Formula  Method  Remark  Al-I distance in the transition state (breaking bond) [Å]  Magnitude of the transition state's imaginary frequency (rigid slab) [cm-1]  Net Bader charge on the adsorbate in the transition state [e]  Zero-point correction to the forward barrier [eV]
loss of one I atom from adsorbed AlH(CH3)I to the surface, forming AlH(CH3)* and I*, on Al-terminated CuAl2(001) (θ phase)  rev-vdW-DF2  an earlier saddle may be higher  3.80  17  -0.56  -0.01
the reaction AlClI3* → AlClI2* + I* on Al-terminated Al3Ta(110)  rev-vdW-DF2  -  3.74  12  -1.52  0.00